AlN, scandium–sulfur complex (ScAl–SN), charge 0, spin 1/2, about Cs symmetry, nucleus: N with 3 Al at 1.83 to 1.85 Å and 1 Sc at 2.14 Å, 2.14 Å from the atom with the most spin; PBEsol on HSE06 geometries; ¹⁴N Fermi contact hyperfine constant: 0.08 MHz; dipolar hyperfine coupling T of ¹⁴N (A∥ = A_iso + 2T): 1.14 MHz; ¹⁴N nuclear quadrupole coupling constant: -0.70 MHz; N↑ − N↓ in the atom's Voronoi cell: 0.032 electrons
hydroxylated m-HfO2(-111) with terminal and bridging OH coverages of 2.3 and 2.3 nm⁻², C atom (in a molecule with no bond to the surface; bonded to 3 H and C; one of 2 alike) of intact adsorbed Ru(EtCp)2, coverage 0.76 per nm²; HSE06 ΔSCF on r2SCAN+rVV10 geometries (remark: its lab check passed, but had no case like this); C 1s binding energy (referenced to the vacuum level of the adsorbate-free surface, calibrated to one measured line): 289.85 eV
layered hexagonal (held flat) AlN with O on 6.25% of the anion sites and compensating vacancies on 2.08% of the cation sites, clamped to the wurtzite phase's (0001) plane at +3% biaxial strain, Al47N45O3 cell; PBEsol (remark: not checked against measurements); a-axis lattice parameter: 3.207 Å; cell parameter c: 4.245 Å
near-interface N_O plus H in an a-HfO2/a-InGaZn4O7 stack, 2.7 Å into the amorphous InGaZn4O7 from interface 1; r2SCAN (remark: one site in one model; the passivant doesn't stay bonded at the defect; its depth differs with its charge; this method missed its lab check); O–H interatomic distance, q = +5: 1.021 Å; harmonic O–H stretching wavenumber in charge state +5: 2646 1/cm; harmonic ν̃(O–D) for defect charge +5: 1926 1/cm; anharmonic O-D LVM wavenumber, q = +5: 1613 1/cm
reaction HI* → H* + I* on Al/Sc-terminated Al3Sc(111) precovered with 6.0 I per nm², 1.16 nm² cell; RPBE//rev-vdW-DF2 (remark: not checked against measurements); reaction energy with each species adsorbed separately: -0.51 eV
a-In-Zn-O (cation ratio In:Zn = 1:5), Zn atom (bonded to 4 O at 1.98 to 2.04 Å), defect-free, quenched sample 3; HSE06 on r2SCAN geometries (remark: such values missed their lab check; a learned potential made the glass); ⁶⁷Zn C_Q: 22.1 MHz
a-InGaZnO (In:Ga:Zn = 1:4:1), O atom (bonded to 2 In and 1 Ga at 1.84 to 2.10 Å), defect-free, quenched sample 3; r2SCAN (remark: such values missed their lab check; a learned potential made the glass); ¹⁷O quadrupolar coupling constant C_Q: 4.95 MHz; electric field gradient asymmetry parameter: 0.71
bare rutile SnO2(110), ordered monolayer of the sulfonic acid C8H18O3S (R-SO3H → RSO3* + H*, R = octyl, H* on a surface anion); rev-vdW-DF2 (remark: not checked against measurements; sensitive to the slab's thickness; a small difference, which magnifies errors; at one density or more, not every molecule is bonded to the surface); grafting energy per additional molecule between grafting densities of 3.11 and 4.66 nm⁻² (negative = favourable): -1.7 eV
bare hexagonal La2O3(0001), etch step CHF3(g) → CHF2 (on 1 La and 1 O) + F (on 3 La), with the surface's La-O formed (CHF3 breaking its C-F bond), 1.20 nm² cell; transition-state theory on rev-vdW-DF2//r2SCAN+rVV10 (remark: not checked against measurements; a lower path may exist); log₁₀ of the barrier-crossing rate (s⁻¹ per free site) from the gas phase at 25 °C and 1 Torr: -27.5; log₁₀ of the barrier-crossing rate (s⁻¹ per free site) from the gas phase at 250 °C and 1 Torr: -15.0; log₁₀ of the barrier-crossing rate (s⁻¹ per free site) from the gas phase at 600 °C and 1 Torr: -8.0; log10(k/s⁻¹) for barrier crossing from the adsorbed state at 25 °C: -20.2; log10(k/s⁻¹) for barrier crossing from the adsorbed state at 250 °C: -6.0; log10(k/s⁻¹) for barrier crossing from the adsorbed state at 600 °C: 1.6
SiO2 in P41212, α-cristobalite structure, in shear on (011) along [100], other stresses relaxed; r2SCAN; small-strain shear modulus: 36 GPa
the reaction Ti(N(CH3)2)4(g) + 2/3 Si3H8(g) → TiSi2(s) + 2 HN(CH3)2(g) + 2 CH3NCH2(g) + 8/3 H2(g); RPBE//rev-vdW-DF2 (remark: this method missed its lab check, putting depositions too far uphill); reaction energy (electronic): 1.59 eV; reaction free energy at 200 °C with each gas at 1 bar: -1.64 eV; reaction free energy at 300 °C with each gas at 1 bar: -2.26 eV; reaction free energy at 400 °C with each gas at 1 bar: -2.88 eV
Si3N4 on polar Al0.25Ga0.75N surfaces, Si atom (bonded to 4 N at 1.68 to 1.88 Å; 2.4 Å from the defect's centre; 4.4 Å into the amorphous Si3N4 from the interface at the N face (000-1) of Al0.25Ga0.75N) at an N vacancy (charge +3; 5.3 Å into the amorphous Si3N4 from the interface at the N face (000-1) of Al0.25Ga0.75N) in a stack; PBEsol ΔSCF on HSE06 geometries (remark: atoms' shifts narrowly missed their lab check; one small model of the interface; includes a wider rearrangement of the stack; atoms move off their sites; the frozen core made Si's shifts 12% too large in test molecules); Si 2p core-level shift (CLS) referenced to the same atom in the defect-free cell: 1.05 eV; initial-state contribution to the Si 2p core-level shift relative to the same atom without the defect: 1.07 eV; core-hole screening contribution to the Si 2p shift with respect to the same atom in the absence of the defect: -0.02 eV
diffusion of the interstitial N along the coincidence interface of C54 TiSi2(001) with Ru(0001), matched at 1:3 surface cells, rotated by 29.9°, Ru strained by 2% and 1.4%, with a the shortest axis and c the longest; PBEsol (remark: the same calculation in r2SCAN missed its lab check; an idealized interface); migration energy along [110]: 0.65 eV; Em (in-plane, ⊥ [110]): 0.73 eV; lowest-direction migration energy relative to bulk: -0.16 eV; migration barrier in the easiest direction minus the bulk's, plus the segregation energy: -0.50 eV
N-for-O substitution in amorphous Ga-Zn oxide with 5 Ga to every 1 Zn; HISS (remark: a learned potential made the glass; not checked against measurements, and a related check on crystals missed; a single hole may be bound too weakly); σ[ε(+1/0)], site-to-site: 0.51 eV; σ[ε(0/-1)], site-to-site: 0.26 eV; standard deviation over sites of the (+1/0) transition level above the valence band maximum: 0.50 eV; standard deviation over sites of the (0/-1) transition level above the valence band maximum: 0.31 eV
monoclinic ZrO2, titanium substitutional on zirconium (TiZr), net spin 0 μB at charge 0 and 1 μB at charge -1; DD-r2SCAN + one-dimensional multiphonon theory with HSE06 coupling (remark: depends on where the coupling is taken; such values missed their lab check badly, and real capture can be far faster); direct nonradiative multiphonon electron capture cross section at room temperature, initial charge state 0: 1.2e-15 cm²
β-Si3N4 in P63/m, B on Si's site next to a vacancy of N, on the N site with 3 Si neighbours at a mean 1.73 Å, net spin 0 μB at charge +2 and 1 μB at charge +1; HSE06 (remark: one charge is never the lowest (negative U)); configuration coordinate displacement ΔQ for the +2/+1 transition: 4.18 amu^½ Å; largest atomic displacement between the +2 and +1 charge states: 0.53 Å